{"compound": "near-interface interstitial H atom in the Al2O3-on-GaN(0001) stack", "system": "2.0 Å into the amorphous Al2O3 from interface 2, the N face, (000-1), of GaN against Al2O3, bonded to 1 O at charge +1, bonded to 2 Al at charge -1", "method": "TASK", "remark": "one site in one model; shallow levels aren't counted; its depth differs with its charge", "stable charge state at the VBM of GaN [e]": 1, "favored charge state under n-type-limit conditions, EF = EC of GaN [e]": -1}
{"compound": "interstitial H near the interface of pseudomorphic Al0.25Ga0.75N on GaN(0001)", "system": "0.1 Å into the Al0.25Ga0.75N from interface 2, the N face, (000-1), of GaN against Al0.25Ga0.75N, bonded to 1 Ga + 1 N at charge +1, bonded to 1 Al + 2 Ga at charge -1", "method": "HISS", "remark": "one site in one model; shallow levels aren't counted", "stable charge state at the VBM of GaN [e]": 1, "favored charge state under n-type-limit conditions, EF = EC of GaN [e]": -1}
{"compound": "vacant N site near the boundary between SiO2 and GaN(1-100)", "system": "6.2 Å into the GaN from interface 2, at a site bonded to 4 Ga", "method": "TASK", "remark": "one site in one model; shallow levels aren't counted", "stable charge state at the VBM of GaN [e]": 1, "favored charge state under n-type-limit conditions, EF = EC of GaN [e]": -1}